First-principles data

[HSE06-D3(BJ)//r2SCAN+rVV10] aminated monoclinic HfO2(001) surface with 3.8 NH2 and 3.8 OH groups per nm² (all in bridging sites), reaction MoO2Cl2 → MoO2Cl* + Cl*, 1.06 nm² cell (remark: not checked against measurements; the slab has a lower form): ΔE_rxn (separated reactants → adsorbed products) = -1.70 eV